First-principles data

With HSE06, we obtain for Na3LiH12Si8O24 (space group P1) (remark: doubtful: it includes the strain energy of another functional's geometry) an energy of mixing ΔE$_{mix}$ (reference states: NaH$_{3}$Si$_{2}$O$_{6}$ and LiH$_{3}$Si$_{2}$O$_{6}$, both in space group Fdd2) of 0.079 meV atom⁻¹.